Computed values

When monoclinic NiZrHfAs [P21/m] is calculated with r2SCAN, the compression modulus is 157 GPa.
When cubic GaPtCoTi [F-43m] is calculated with r2SCAN, the cell volume per atom is 14.0 Å3/atom.
When hexagonal Sn2Rh3Ca [P6mm] is calculated with r2SCAN, the free-carrier plasma frequency is 4.95 eV, the RMS Fermi velocity is 6.12 ×10⁵ m/s, the ρλ is 13.2 ×10⁻¹⁶ Ω m², the smallest intraband plasma frequency is 3.11 eV, the largest intraband plasma frequency is 7.37 eV and the resistivity × MFP along the best axis is 6.36 ×10⁻¹⁶ Ω m².
When monoclinic Al4Ag2Sc3 [C2/m] is calculated with r2SCAN, the spectral reflectance R(λ) at 450 nm is 39 %, the spectral reflectance R(λ) at 550 nm is 48 %, the spectral reflectance R(λ) at 633 nm is 53 % and the spectral reflectance R(λ) at 650 nm is 54 %.
When Fe2NiP [I-4] is calculated with r2SCAN, the volume scaling exponent of the magnetic moment is 0.89 and the bulk modulus under hydrostatic loading is 182 GPa.
When NaLu(CO3)2 [C2/c] is calculated with r2SCAN, the mean Bader basin volume V_Bader of Na is 8.8 Å3, the mean Bader basin volume V_Bader of Lu is 12.1 Å3, the mean Bader basin volume V_Bader of C is 3.2 Å3 and the mean Bader basin volume V_Bader of O is 15.6 Å3.
We ran HSE06 on KTl3Cr2O8 [P-3m1] and found that its theoretical energy gap is 3.32 eV.
We ran r2SCAN shifted to the HSE06 gap on rhombohedral CdBa2TeO6 [R-3] and found that its refractive index n (λ → ∞) is 1.97, its optical dielectric constant is 3.88, its refractive index at 589 nm is 2.01, its Δn (long-wavelength limit) is 0.004, its birefringence value (Δn) at λ = 589 nm is 0.004 and its Abbe no. is 29.
When tetragonal Ga2ZnCuBa [I-4m2] is calculated with r2SCAN, the absorptive part of the interband relative permittivity at 0.5 eV is 44, the absorptive part of the interband relative permittivity at 0.75 eV is 34, the absorptive part of the interband relative permittivity at 1 eV is 24, the absorptive part of the interband relative permittivity at 1.25 eV is 23, the absorptive part of the interband relative permittivity at 1.5 eV is 19 and the absorptive part of the interband relative permittivity at 2 eV is 14.
We ran r2SCAN on monoclinic Pd8Se2S [C2/m] and found that its spectral reflectance R(λ) at 450 nm is 51 %, its spectral reflectance R(λ) at 550 nm is 52 %, its spectral reflectance R(λ) at 633 nm is 56 % and its spectral reflectance R(λ) at 650 nm is 57 %.
We ran r2SCAN on hexagonal PdCoRe6 [P-6m2] and found that its average net Bader charge per Re atom is 0.11 e, its average net Bader charge per Co atom is -0.11 e and its average net Bader charge per Pd atom is -0.57 e.
When trigonal CdHgBaBr6 [P312] is calculated with r2SCAN+rVV10 shifted to the HSE06 gap, the index of refraction at 589 nm for light polarized perpendicular to the c-axis is 2.00 and the refractive index n_c at 589 nm is 1.99.
When orthorhombic MgBa2Te3 [Pnma] is calculated with HSE06, the theoretical smallest direct gap is 2.24 eV, the bandgap calculated with spin–orbit coupling (SOC) is 1.98 eV and the theoretical lowest direct energy gap with spin–orbit effects is 1.98 eV.
We ran r2SCAN+rVV10 on monoclinic UBa2Tl3Se6 [C2/m] and found that its average net Bader charge per Tl atom is 0.54 e, its average net Bader charge per Ba atom is 1.44 e, its average net Bader charge per U atom is 1.99 e and its average net Bader charge per Se atom is -1.08 e.
We ran r2SCAN+rVV10 on rhombohedral La2CaP [R-3m] and found that its magnetization M is 0.00 Bohr magnetons per atom.
When triclinic PuAuI6 [P-1] is calculated with r2SCAN+rVV10, the electron effective mass m* is 0.70 m₀.
We ran r2SCAN on orthorhombic MgYB [Cmcm] and found that its absorptive part of the interband relative permittivity at 3 eV is 8.5 and its absorptive part of the interband relative permittivity at 5 eV is 4.0.
When MgCd2UO6 [P21/c] is calculated with r2SCAN + SOC, the VB spin splitting is 0.00 meV, the VB spin-splitting coefficient α is 0.00 eV Å, the magnitude of the conduction-band spin splitting is 0.00 meV and the conduction-band spin-splitting constant α is 0.00 eV Å.
When tetragonal Pd3Ca [I4/mmm] is calculated with r2SCAN, the CIELAB lightness L* is 77, the CIE a* is 0.00, the b* is 4 and the CIELAB chroma C* is 4.
We ran r2SCAN+U+rVV10 shifted to the HSE06 gap on monoclinic SnMn2HgCl8 [P2/m] and found that its real part of the refractive index at 589 nm with the electric field 12° off the a axis is 2.11, its b-axis refractive index at 589 nm is 2.11 and its 589 nm refractive index for polarization 12° off the c-axis is 2.13.
We ran r2SCAN shifted to the HSE06 gap on Pb4Zr3TiO12 [Cm] and found that its real part of the refractive index at 589 nm with the electric field 41° off the a axis is 2.36, its b-axis refractive index at 589 nm is 2.42 and its 589 nm refractive index for polarization 42° off the c-axis is 2.43.
When tetragonal Zn2CuSc3 [P4/mmm] is calculated with r2SCAN, the distance between the nearest scandium and copper atoms is 2.82 angstrom and the distance between the nearest scandium and zinc atoms is 2.87 angstrom.
We ran r2SCAN+U on monoclinic Ce2LaO4Br [P2/m] and found that its hole effective mass m_h* normal to the (001) plane is 13 m₀, its b-axis hole mass m_h,b is 26 m₀ and its a-axis hole mass m_h,a is 34 m₀.
When Sr2MgGa3 [Fmmm] is calculated with r2SCAN, the absorptive part of the interband relative permittivity at 0.5 eV is 62, the absorptive part of the interband relative permittivity at 0.75 eV is 48, the absorptive part of the interband relative permittivity at 1 eV is 25, the absorptive part of the interband relative permittivity at 1.25 eV is 22, the absorptive part of the interband relative permittivity at 1.5 eV is 21 and the absorptive part of the interband relative permittivity at 2 eV is 18.